Relaxed structures from a DFT study of Si on As's site next to a vacancy of Ga in GaAs (F-43m)

They can include metastable forms and reference structures, such as a clean host or a free molecule. Learned potentials proposed many of the starting structures, and made any amorphous part.

A periodic cell (As127Ga127Si, charge -2), relaxed in r2SCAN:
255
Lattice="-11.3357 11.3357 11.3357 11.3357 -11.3357 11.3357 11.3357 11.3357 -11.3357" pbc="T T T"
As 9.915 9.915 -7.091
Ga 17.004 5.662 -5.662
Ga 8.496 8.496 -5.673
Ga 11.334 11.334 -5.671
Ga 5.663 17.004 -5.662
As 9.917 7.084 -4.253
As 15.582 7.086 -4.252
As 7.084 9.917 -4.253
As 7.086 15.582 -4.252
Ga 17.013 2.836 -2.83
Ga 8.497 5.664 -2.839
Ga 14.167 5.665 -2.836
Ga 5.664 8.497 -2.839
Ga 11.331 8.504 -2.829
Ga 8.504 11.331 -2.829
Ga 5.665 14.167 -2.836
Ga 2.836 17.012 -2.83
As 7.088 1.413 -1.412
As 4.246 4.246 -1.419
As 9.917 4.246 -1.422
As 15.585 4.25 -1.417
As 1.413 7.088 -1.412
As 7.081 7.081 -1.422
As 12.749 7.077 -1.423
As 4.246 9.917 -1.422
As 9.917 9.917 -1.409
As 7.077 12.749 -1.423
As 4.25 15.584 -1.417
Ga 11.337 0 -0.002
Ga 2.813 2.813 -0.027
Ga 8.501 2.831 0
Ga 14.167 2.839 0.003
Ga 19.831 2.835 -0.012
Ga 5.661 5.661 -0.005
Ga 11.326 5.668 0.002
Ga 16.997 5.67 0.004
Ga 2.831 8.501 0
Ga 8.494 8.494 0.007
Ga 14.157 8.498 0.001
Ga 0 11.337 -0.002
Ga 5.668 11.326 0.002
Ga 2.839 14.167 0.003
Ga 8.498 14.157 0.001
Ga 5.67 16.997 0.004
Ga 2.835 19.831 -0.012
As 7.086 -1.419 1.418
As 4.245 1.416 1.408
As 9.922 1.417 1.419
As 15.596 1.415 1.404
As 21.255 1.413 1.403
As 1.416 4.244 1.408
As 7.082 4.248 1.416
As 18.418 4.249 1.416
As 12.752 4.256 1.42
As -1.418 7.086 1.418
As 4.248 7.082 1.416
As 9.917 7.08 1.415
As 15.582 7.084 1.419
As 1.417 9.922 1.419
As 7.08 9.917 1.415
As 12.733 9.878 1.416
As 9.878 12.733 1.416
As 4.256 12.752 1.42
As 1.415 15.596 1.404
As 7.084 15.582 1.419
As 4.249 18.418 1.417
As 1.413 21.255 1.403
Ga 5.665 -2.835 2.834
Ga 2.828 -0.004 2.823
Ga 8.502 -0.002 2.834
Ga 14.175 0.003 2.826
Ga 19.839 0.001 2.821
Ga -0.004 2.828 2.823
Ga 5.661 2.831 2.826
Ga 11.332 2.842 2.837
Ga 16.997 2.839 2.834
Ga -2.835 5.665 2.834
Ga 2.831 5.661 2.826
Ga 8.495 5.676 2.829
Ga -0.002 8.502 2.834
Ga 5.677 8.495 2.829
Ga 2.842 11.332 2.837
Ga 0.003 14.175 2.826
Ga 2.839 16.997 2.834
Ga 0.001 19.839 2.821
Ga 14.148 5.692 2.852
Ga 11.247 8.549 2.884
Ga 8.549 11.247 2.884
Ga 5.692 14.148 2.852
As 4.247 -1.414 4.248
As 15.589 -1.419 4.244
As 1.417 1.417 4.246
As 7.085 1.419 4.249
As 12.753 1.419 4.248
As 18.42 1.416 4.245
As -1.414 4.246 4.248
As 4.26 4.26 4.249
As 15.58 4.256 4.249
As 1.42 7.085 4.249
As 1.419 12.753 4.247
As -1.419 15.589 4.244
As 4.256 15.58 4.249
As 1.416 18.42 4.245
As 7.077 -4.248 4.252
As 9.92 -1.42 4.25
As 9.92 4.262 4.252
As -4.248 7.077 4.252
As 7.118 7.118 4.256
As 12.749 7.122 4.252
As -1.42 9.92 4.25
As 4.262 9.92 4.252
As 10.109 10.11 4.345
As 7.122 12.749 4.252
Ga 8.61 8.61 5.576
Ga 2.831 -2.833 5.667
Ga 8.504 -2.841 5.67
Ga 14.169 -2.84 5.66
Ga 5.668 0.001 5.665
Ga 11.334 0 5.666
Ga 17.003 0 5.664
Ga -2.833 2.831 5.667
Ga 2.839 2.839 5.662
Ga 8.503 2.844 5.664
Ga 14.164 2.842 5.669
Ga 0.001 5.668 5.665
Ga 5.691 5.691 5.655
Ga 11.341 5.702 5.66
Ga -2.841 8.504 5.67
Ga 2.844 8.503 5.664
Ga 0 11.334 5.666
Ga 5.702 11.341 5.66
Ga -2.84 14.169 5.66
Ga 2.842 14.164 5.669
Ga 0 17.003 5.664
Ga 14.116 8.55 5.753
Ga 8.55 14.116 5.753
As 12.733 -7.086 7.123
As 9.917 -4.262 7.084
As 15.581 -4.255 7.084
As 1.415 -1.415 7.085
As 7.084 -1.417 7.083
As 12.75 -1.42 7.08
As -1.415 1.415 7.085
As 4.253 1.421 7.084
As 9.915 1.42 7.086
As 15.582 1.417 7.079
As 1.421 4.253 7.084
As 7.092 4.266 7.085
As 12.749 4.262 7.081
As -1.417 7.084 7.083
As 4.266 7.093 7.085
As 9.939 7.139 7.062
As 15.585 7.081 7.083
As -4.262 9.917 7.084
As 1.42 9.915 7.085
As 7.139 9.939 7.062
As -7.086 12.733 7.123
As 4.262 12.749 7.081
As -1.42 12.75 7.08
As -4.255 15.581 7.084
As 1.417 15.582 7.079
As 7.081 15.585 7.083
Ga 11.425 8.611 8.39
Ga 8.612 11.424 8.389
Ga 8.494 -5.678 8.507
Ga 14.158 -5.672 8.503
Ga 5.664 -2.833 8.504
Ga 11.331 -2.841 8.497
Ga 2.832 0.005 8.505
Ga 8.496 0.002 8.505
Ga 14.166 -0.002 8.498
Ga 0.005 2.832 8.505
Ga 5.671 2.844 8.502
Ga 11.337 2.843 8.498
Ga -2.833 5.664 8.504
Ga 2.844 5.671 8.502
Ga 8.529 5.708 8.472
Ga -5.678 8.494 8.507
Ga 0.002 8.496 8.505
Ga 5.708 8.529 8.472
Ga -2.841 11.331 8.497
Ga 2.843 11.337 8.498
Ga -5.672 14.157 8.503
Ga -0.002 14.166 8.498
As 9.918 -7.087 9.92
As 7.081 -4.249 9.92
As 4.245 -1.419 9.92
As 9.918 -1.417 9.917
As 1.413 1.413 9.925
As 7.073 1.418 9.928
As 12.752 1.419 9.916
As -1.419 4.245 9.92
As 4.245 4.245 9.931
As 9.915 4.265 9.908
As -4.249 7.081 9.92
As 1.418 7.073 9.928
As 7.094 7.094 9.907
As 12.744 7.118 9.882
As -7.086 9.917 9.92
As -1.417 9.918 9.917
As 4.265 9.915 9.908
As 9.939 9.939 9.862
As 7.119 12.744 9.882
As 1.42 12.752 9.916
Ga 11.326 -5.673 11.332
Ga 8.497 -2.832 11.336
Ga 8.499 2.844 11.33
Ga 5.675 5.675 11.326
Ga 11.345 5.692 11.309
Ga -2.832 8.497 11.336
Ga 2.844 8.499 11.33
Ga 8.529 8.529 11.292
Ga -5.673 11.326 11.332
Ga 5.692 11.345 11.308
Ga -0.001 -0.001 11.361
Ga 5.647 -0.001 11.354
Ga 2.823 2.823 11.359
Ga -0.001 5.647 11.353
As 9.916 1.422 12.748
As 9.916 7.093 12.735
As 1.422 9.916 12.748
As 7.093 9.916 12.735
As 7.081 -1.419 12.756
As 4.207 1.389 12.793
As 1.389 4.208 12.792
As 7.07 4.245 12.756
As -1.419 7.081 12.755
As 4.245 7.07 12.756
Ga 5.664 -2.838 14.179
Ga 2.763 -0.069 14.238
Ga 8.496 0.005 14.168
Ga -0.069 2.764 14.237
Ga 5.641 2.823 14.178
Ga 2.823 5.641 14.178
Ga -2.838 5.664 14.179
Ga 8.499 5.671 14.156
Ga 0.005 8.496 14.168
Ga 5.671 8.499 14.156
Si 1.462 1.463 15.539
As 4.249 -1.458 15.603
As 7.076 1.413 15.588
As -1.458 4.25 15.603
As 4.207 4.208 15.612
As 1.413 7.076 15.588
As 7.073 7.073 15.582
Ga 5.64 -0.001 17.002
Ga -0.001 5.64 17.002
Ga 5.647 5.647 17.002
Ga 2.763 2.763 17.07
As 1.32 -1.224 18.225
As -1.224 1.319 18.224
Ga 2.78 -0.089 19.787
Ga -0.088 2.78 19.786
As 1.413 1.413 21.215
Ga 0.005 0.005 22.634

A periodic cell (As127Ga127Si, charge -2), relaxed in HSE06:
255
Lattice="-11.3671 11.3671 11.3671 11.3671 -11.3671 11.3671 11.3671 11.3671 -11.3671" pbc="T T T"
Ga 11.374 11.345 -11.343
As 12.776 9.915 -9.913
As 9.94 12.775 -9.939
Ga 8.55 11.328 -8.498
Ga 11.455 8.418 -8.416
As 7.155 7.087 -7.086
As 9.963 9.895 -7.086
As 7.11 12.775 -7.108
As 12.679 6.911 -6.909
Ga 14.147 8.48 -5.777
Ga 5.715 5.682 -5.68
Ga 17.022 5.686 -5.684
Ga 5.705 11.345 -5.675
Ga 11.368 11.335 -5.68
Ga 8.524 14.201 -5.683
Ga 8.632 8.418 -5.594
As 10.139 6.911 -4.369
As 7.138 4.269 -4.267
As 18.461 4.268 -4.267
As 4.271 7.106 -4.267
As 7.135 9.915 -4.272
As 12.781 9.912 -4.267
As 4.269 12.781 -4.265
As 9.944 12.779 -4.267
As 7.101 15.629 -4.264
Si 12.874 4.176 -4.175
Ga 5.705 2.865 -2.864
Ga 11.282 2.899 -2.897
Ga 17.025 2.854 -2.852
Ga 8.57 5.778 -2.901
Ga 14.151 5.768 -2.897
Ga 11.272 8.48 -2.901
Ga 2.848 5.69 -2.848
Ga 5.69 8.535 -2.841
Ga 2.836 11.376 -2.837
Ga 8.516 11.36 -2.841
Ga 5.674 14.214 -2.837
Ga 2.833 17.057 -2.833
As 12.76 1.462 -1.46
As 15.588 4.29 -1.46
As 1.416 1.413 -1.412
As 7.1 1.428 -1.426
As 18.455 1.428 -1.426
As 4.265 4.266 -1.428
As 9.899 4.288 -1.422
As 7.098 7.108 -1.424
As 12.762 7.151 -1.422
As 4.257 9.951 -1.423
As 9.942 9.952 -1.424
As 1.417 12.797 -1.416
As 7.099 12.793 -1.423
As 4.253 15.633 -1.416
As 1.414 18.473 -1.41
Ga 5.683 0.009 -0.007
Ga 11.364 0.02 -0.018
Ga 17.055 -0.005 0.007
Ga 2.844 2.847 -0.007
Ga 19.888 2.833 0.003
Ga 8.517 2.856 -0.004
Ga 14.196 2.854 -0.023
Ga 5.682 5.694 -0.006
Ga 11.364 5.686 -0.027
Ga 17.03 5.686 -0.018
Ga 2.836 8.528 -0.004
Ga 8.515 8.536 -0.012
Ga 14.194 8.533 -0.004
Ga 5.674 11.376 0.002
Ga 11.356 11.368 -0.006
Ga 2.817 14.233 0.024
Ga 0.001 17.049 0.034
As 7.103 -1.415 1.416
As 12.787 -1.408 1.41
As 18.478 -1.428 1.43
As 4.258 1.425 1.418
As 9.942 1.429 1.416
As 15.622 1.428 1.407
As 1.417 4.262 1.42
As 7.093 4.269 1.424
As 12.781 4.269 1.413
As 18.458 4.263 1.41
As 4.256 7.108 1.421
As 9.942 7.108 1.409
As 15.621 7.108 1.416
As 1.414 9.945 1.412
As 7.098 9.952 1.422
As 4.255 12.795 1.419
As 1.414 15.636 1.457
As -1.404 18.454 1.474
Ga 5.67 -2.832 2.833
Ga 11.367 -2.834 2.836
Ga 2.84 -0.007 2.834
Ga 8.524 0.006 2.836
Ga 14.217 -0.001 2.84
Ga -0.001 2.834 2.843
Ga 5.677 2.847 2.841
Ga 11.368 2.845 2.836
Ga 17.051 2.833 2.84
Ga 2.836 5.688 2.842
Ga 8.524 5.691 2.834
Ga 14.205 5.682 2.836
Ga -0.008 8.535 2.843
Ga 5.677 8.532 2.843
Ga 11.359 8.526 2.834
Ga 2.827 11.373 2.836
Ga 8.518 11.373 2.843
Ga 5.677 14.223 2.836
Ga 17.089 -2.867 2.869
Ga -0.096 14.27 2.889
Ga 2.78 17.146 2.889
Ga -2.735 16.962 2.951
As 1.395 12.791 4.218
As 4.259 15.655 4.218
As 7.091 -4.259 4.26
As 12.789 -4.257 4.259
As 4.258 -1.415 4.261
As 9.943 -1.418 4.261
As 15.642 -1.427 4.259
As 1.414 1.412 4.263
As 7.103 1.427 4.261
As 12.79 1.421 4.26
As -1.427 4.261 4.259
As 4.255 4.265 4.265
As 9.945 4.267 4.259
As 15.629 4.26 4.26
As 1.416 7.11 4.263
As 7.1 7.108 4.262
As 12.783 7.105 4.259
As 9.942 9.95 4.262
As -1.425 9.959 4.261
As 4.254 9.953 4.261
As 7.097 12.796 4.261
As -1.228 15.738 4.458
Ga -2.797 14.27 5.59
Ga 2.784 14.266 5.601
Ga 11.365 -5.68 5.682
Ga 8.515 -2.841 5.678
Ga 14.216 -2.841 5.685
Ga 5.675 0.001 5.674
Ga 11.366 0.003 5.683
Ga 2.833 2.835 5.679
Ga 8.523 2.847 5.681
Ga 14.211 2.839 5.686
Ga -0.004 5.685 5.682
Ga 5.68 5.686 5.684
Ga 11.363 5.687 5.684
Ga 17.047 5.684 5.683
Ga -2.843 8.535 5.678
Ga 2.838 8.533 5.687
Ga 8.517 8.533 5.685
Ga 14.203 8.527 5.681
Ga -0.003 11.395 5.683
Ga 5.663 11.387 5.683
Ga 8.517 14.212 5.687
As 12.787 -7.103 7.105
As 9.94 -4.262 7.102
As 4.259 -4.216 7.08
As 7.105 -1.41 7.1
As 12.788 -1.418 7.103
As 4.253 1.418 7.103
As 9.946 1.428 7.104
As 1.419 4.263 7.105
As 7.101 4.266 7.107
As 12.786 4.264 7.106
As -1.422 7.11 7.102
As 4.262 7.109 7.109
As 9.94 7.11 7.108
As 15.622 7.104 7.104
As -4.274 9.945 7.1
As 1.414 9.956 7.1
As 7.091 9.959 7.106
As -7.102 12.797 7.103
As -1.468 12.791 7.08
As 4.221 12.829 7.079
As 9.941 12.788 7.109
Ga 11.368 -8.528 8.53
Ga 8.517 -5.685 8.524
Ga 5.677 -2.834 8.513
Ga 11.362 -2.84 8.522
Ga 2.817 -0.022 8.503
Ga 8.522 0.006 8.522
Ga -0.007 2.835 8.519
Ga 5.674 2.839 8.522
Ga 11.36 2.85 8.534
Ga -2.844 5.688 8.522
Ga 2.844 5.682 8.53
Ga 8.524 5.684 8.535
Ga -5.69 8.528 8.522
Ga 0.001 8.533 8.524
Ga 5.684 8.529 8.536
Ga 11.366 8.526 8.535
Ga -8.523 11.376 8.522
Ga -2.85 11.373 8.513
Ga 2.829 11.392 8.515
Ga 8.521 11.366 8.536
As 9.941 -7.107 9.948
As 7.097 -4.259 9.94
As 12.785 -4.263 9.941
As 4.255 -1.417 9.941
As 9.942 -1.42 9.942
As 1.417 1.418 9.939
As 7.099 1.425 9.943
As -1.421 4.265 9.941
As -4.264 7.108 9.942
As 1.423 7.109 9.948
As -7.109 9.951 9.943
As -1.425 9.953 9.94
As 4.255 9.962 9.941
As 4.27 4.267 9.955
As 9.944 4.269 9.957
As 7.11 7.11 9.961
As 9.94 9.94 9.961
Ga 11.364 -5.683 11.366
Ga 8.518 -2.841 11.363
Ga 5.674 0 11.36
Ga 11.356 0.008 11.368
Ga -2.845 2.847 11.363
Ga 2.836 2.839 11.36
Ga 8.516 2.843 11.376
Ga -5.692 5.694 11.368
Ga -0.002 5.686 11.366
Ga 5.705 5.676 11.391
Ga -8.527 8.534 11.376
Ga -2.843 8.532 11.363
Ga 2.85 8.529 11.37
Ga 8.55 8.5 11.408
As 9.942 -4.26 12.786
As 1.414 -1.41 12.791
As 7.098 -1.42 12.784
As -1.425 1.427 12.788
As 4.257 1.425 12.785
As 9.942 1.425 12.784
As -4.262 4.269 12.779
As 1.421 4.266 12.787
As 7.135 4.274 12.821
As -7.109 7.108 12.784
As -1.424 7.108 12.786
As 4.275 7.11 12.796
Ga 8.517 -5.684 14.203
Ga 5.677 -2.841 14.203
Ga 2.836 0.006 14.208
Ga 8.515 0.013 14.2
Ga -0.005 2.847 14.209
Ga 5.69 2.843 14.201
Ga -2.852 5.691 14.21
Ga 2.849 5.684 14.21
As 7.1 -4.26 15.628
As 4.256 -1.42 15.628
As 1.418 1.428 15.632
As 7.098 1.425 15.628
As -1.427 4.267 15.631
As 4.271 4.269 15.63
Ga 5.682 0.008 17.041
Ga 2.848 2.85 17.046
Ga -0.003 0.003 17.051
As 1.417 -1.418 18.474

A periodic cell (As127Ga127Si, charge -3, net moment 1 μB), relaxed in r2SCAN:
255
Lattice="-11.3357 11.3357 11.3357 11.3357 -11.3357 11.3357 11.3357 11.3357 -11.3357" pbc="T T T"
As 9.918 9.918 -7.089
Ga 17.008 5.659 -5.656
Ga 8.499 8.499 -5.672
Ga 14.166 8.502 -5.664
Ga 8.502 14.166 -5.664
Ga 5.659 17.008 -5.656
As 9.916 7.083 -4.25
As 7.083 9.916 -4.25
As 15.583 7.085 -4.249
As 7.085 15.583 -4.249
Ga 17.013 2.838 -2.826
Ga 8.493 5.66 -2.838
Ga 14.164 5.667 -2.831
Ga 5.66 8.493 -2.838
Ga 11.328 8.503 -2.824
Ga 8.502 11.328 -2.824
Ga 5.667 14.164 -2.83
Ga 2.838 17.013 -2.826
As 7.083 1.413 -1.413
As 12.754 1.416 -1.416
As 4.243 4.243 -1.423
As 9.916 4.247 -1.417
As 15.582 4.251 -1.413
As 1.413 7.083 -1.413
As 7.08 7.08 -1.419
As 12.748 7.08 -1.416
As 4.247 9.916 -1.418
As 9.917 9.917 -1.404
As 7.08 12.748 -1.416
As 1.416 12.754 -1.416
As 4.251 15.582 -1.413
Ga 11.336 -0.003 0.001
Ga 2.81 2.81 -0.03
Ga 8.498 2.828 0
Ga 14.164 2.841 0.007
Ga 19.829 2.838 -0.01
Ga 5.657 5.657 -0.008
Ga 11.323 5.673 0.008
Ga 16.992 5.675 0.01
Ga 2.828 8.498 0
Ga 8.493 8.493 0.011
Ga 14.148 8.51 0.015
Ga -0.003 11.336 0.001
Ga 5.673 11.323 0.008
Ga 11.334 11.334 0.039
Ga 8.51 14.148 0.014
Ga 2.841 14.164 0.007
Ga 5.675 16.992 0.01
Ga 2.838 19.829 -0.011
As 7.085 -1.42 1.42
As 4.243 1.414 1.408
As 9.92 1.416 1.421
As 15.59 1.416 1.413
As 21.254 1.413 1.404
As 1.414 4.243 1.409
As 7.08 4.247 1.416
As 12.75 4.258 1.424
As 18.416 4.251 1.42
As -1.42 7.085 1.42
As 4.247 7.08 1.416
As 9.919 7.087 1.424
As 15.579 7.09 1.424
As 1.416 9.92 1.421
As 7.087 9.919 1.424
As 12.742 9.897 1.434
As 9.897 12.742 1.434
As 4.258 12.75 1.424
As 1.416 15.59 1.413
As 7.09 15.579 1.424
As 4.251 18.416 1.42
As 1.413 21.254 1.404
Ga 5.667 -2.838 2.839
Ga 2.828 -0.005 2.824
Ga 8.502 -0.005 2.837
Ga 14.171 0.001 2.832
Ga 19.838 0.002 2.823
Ga -0.005 2.828 2.824
Ga 5.66 2.829 2.826
Ga 11.33 2.843 2.84
Ga 16.995 2.841 2.838
Ga -2.838 5.667 2.839
Ga 2.829 5.66 2.826
Ga 8.493 5.677 2.829
Ga -0.005 8.502 2.837
Ga 5.677 8.493 2.829
Ga 2.843 11.33 2.839
Ga 0.001 14.171 2.832
Ga 2.841 16.995 2.838
Ga 0.002 19.838 2.823
Ga 14.146 5.697 2.857
Ga 11.25 8.566 2.894
Ga 8.566 11.25 2.894
Ga 5.697 14.146 2.857
As 15.586 -1.422 4.247
As 1.416 1.416 4.248
As 18.419 1.416 4.249
As -1.422 15.586 4.247
As 1.416 18.419 4.249
As 7.08 -4.252 4.254
As 4.246 -1.415 4.251
As 9.92 -1.423 4.253
As 7.083 1.418 4.251
As 12.752 1.419 4.251
As -1.415 4.246 4.251
As 4.254 4.254 4.251
As 9.919 4.263 4.254
As 15.579 4.258 4.253
As -4.252 7.08 4.254
As 1.418 7.083 4.251
As 7.105 7.105 4.258
As 12.747 7.125 4.256
As -1.423 9.92 4.253
As 4.263 9.919 4.254
As 7.125 12.747 4.256
As 1.419 12.752 4.251
As 4.258 15.579 4.253
As 10.093 10.094 4.378
Ga 8.596 8.596 5.574
Ga 8.502 -2.844 5.675
Ga 14.166 -2.847 5.662
Ga -0.001 -0.001 5.669
Ga 5.666 0.001 5.67
Ga 11.335 -0.002 5.668
Ga 17.001 -0.003 5.666
Ga 2.835 2.835 5.666
Ga 8.503 2.844 5.665
Ga 14.163 2.843 5.672
Ga 0.001 5.666 5.67
Ga 5.684 5.684 5.657
Ga 11.337 5.707 5.665
Ga -2.844 8.502 5.675
Ga 2.844 8.503 5.665
Ga -0.001 11.335 5.668
Ga 5.707 11.337 5.665
Ga -2.847 14.166 5.662
Ga 2.843 14.163 5.672
Ga -0.003 17.001 5.666
As 12.742 -7.102 7.106
As 9.917 -4.264 7.085
As 15.581 -4.26 7.084
As 1.414 -1.416 7.09
As 7.083 -1.418 7.087
As 12.75 -1.423 7.083
As -1.416 1.414 7.09
As 4.251 1.42 7.089
As 9.918 1.42 7.085
As 15.582 1.416 7.082
As 1.42 4.251 7.089
As 7.09 4.263 7.086
As 12.749 4.263 7.084
As -1.418 7.083 7.087
As 4.263 7.09 7.086
As 9.932 7.134 7.071
As 15.579 7.087 7.083
As -4.264 9.917 7.085
As 1.42 9.918 7.085
As 7.134 9.932 7.071
As -7.102 12.742 7.106
As -1.423 12.75 7.083
As 4.263 12.749 7.084
As -4.26 15.581 7.084
As 1.416 15.582 7.082
As 7.087 15.579 7.083
Ga 11.43 8.596 8.406
Ga 8.596 11.429 8.407
Ga 8.493 -5.68 8.509
Ga 14.148 -5.683 8.493
Ga 5.66 -2.831 8.51
Ga 11.328 -2.844 8.5
Ga 2.83 0.005 8.514
Ga 8.499 0.004 8.504
Ga 14.166 -0.005 8.501
Ga 0.005 2.83 8.514
Ga 5.671 2.845 8.504
Ga 11.338 2.844 8.5
Ga -2.831 5.66 8.51
Ga 2.845 5.671 8.504
Ga 8.528 5.705 8.475
Ga -5.68 8.493 8.509
Ga 0.004 8.499 8.504
Ga 5.705 8.528 8.475
Ga -2.844 11.328 8.5
Ga 2.844 11.338 8.5
Ga -5.683 14.148 8.493
Ga -0.005 14.166 8.501
As 9.919 -7.093 9.916
As 7.08 -4.249 9.923
As 4.245 -1.417 9.927
As 9.916 -1.418 9.92
As 1.414 1.414 9.934
As 7.08 1.418 9.922
As -1.417 4.245 9.927
As 4.246 4.246 9.93
As 9.916 4.263 9.912
As -4.249 7.08 9.923
As 1.417 7.08 9.922
As 7.093 7.093 9.91
As 12.745 7.105 9.897
As -7.093 9.919 9.916
As -1.418 9.916 9.92
As 4.263 9.916 9.912
As 9.932 9.932 9.869
As 7.105 12.745 9.897
Ga 11.323 -5.676 11.33
Ga 8.493 -2.83 11.342
Ga 8.499 2.845 11.332
Ga 5.675 5.675 11.328
Ga 11.346 5.684 11.319
Ga -2.83 8.493 11.342
Ga 2.845 8.498 11.332
Ga 8.528 8.528 11.298
Ga -5.676 11.323 11.33
Ga 5.684 11.346 11.319
Ga 5.65 0.013 11.353
Ga 2.829 2.829 11.37
Ga 0.013 5.65 11.353
As 9.916 7.09 12.74
As 7.09 9.916 12.74
As 7.076 -1.417 12.757
As 4.218 1.384 12.785
As 9.914 1.42 12.752
As 1.384 4.217 12.785
As 7.073 4.246 12.757
As -1.417 7.076 12.757
As 4.246 7.072 12.757
As 1.42 9.914 12.752
Ga 5.653 -2.826 14.19
Ga 8.489 0.005 14.173
Ga 5.633 2.829 14.174
Ga 2.829 5.632 14.174
Ga -2.826 5.652 14.191
Ga 8.499 5.671 14.158
Ga 0.005 8.489 14.173
Ga 5.671 8.498 14.158
Ga 2.741 0.008 14.262
Ga 0.008 2.74 14.263
As 4.234 -1.439 15.596
Si 1.363 1.362 15.641
As 7.068 1.414 15.589
As -1.439 4.233 15.596
As 4.218 4.218 15.618
As 1.414 7.068 15.589
As 7.08 7.08 15.585
Ga 5.629 -0.002 17.005
Ga 2.741 2.741 16.995
Ga -0.002 5.629 17.005
Ga 5.65 5.65 16.99
Ga 2.773 -2.769 17.089
Ga -2.769 2.773 17.089
As 1.288 -1.241 18.243
As -1.241 1.288 18.244
Ga 2.773 -0.086 19.771
Ga -0.086 2.773 19.772
As 1.411 1.411 21.214
Ga 0.002 0.002 22.631
